Computed values

Task: estimate the r2SCAN+rVV10 result for C2H4N3O4PZn (Pca21).
Answer: electron effective mass m_e* along the c direction 2.4 m₀, electron effective mass along the a axis 3.1 m₀ and effective electron mass in the b direction 3.2 m₀

Q: What does r²SCAN give for Na3NpV2S6 (No. 12)?
A: The electron effective mass along an axis tilted 11 degrees from [10−1] is 21 m₀.

Q: What does r2SCAN+rVV10 give for C12H9BrO (No. 9)?
A: The electron effective mass along a direction 3° from [001] is 1.5 m₀, the effective electron mass in the b direction is 1.7 m₀ and the electron eff. mass (3° off the (100) normal) is 7.9 m₀.

Q: What does r²SCAN give for Pu2Te4O11Cl2 (No. 2)?
A: The m_e* along [111] is 22 m₀ and the electron effective mass along an axis tilted 12 degrees from [11−1] is 45 m₀.

Q: What does r²SCAN give for CaMg5Se6 (No. 12)?
A: The m_e* along [10−1] is 0.34 m₀, the m_e* along [101] is 0.37 m₀ and the effective electron mass in the b direction is 0.44 m₀.

Q: What does r2SCAN+rVV10 give for RnF4 (No. 14)?
A: The electron effective mass along a direction 12° from [001] is 1.8 m₀, the effective electron mass in the b direction is 3.0 m₀ and the electron eff. mass (12° off the (100) normal) is 3.4 m₀.

Task: estimate the r2SCAN+U result for CaV3O8 (C2/m).
Answer: effective electron mass in the b direction 1.0 m₀, electron effective mass along the a axis 1.6 m₀ and electron effective mass m_e* along the c direction 17 m₀

Q: What does r2SCAN+rVV10 give for KCrP2SeS6 (No. 5)?
A: The effective electron mass in the b direction is 1.7 m₀, the electron effective mass along an axis tilted 20 degrees from [101] is 24 m₀ and the electron effective mass along an axis tilted 2 degrees from [10−1] is 36 m₀.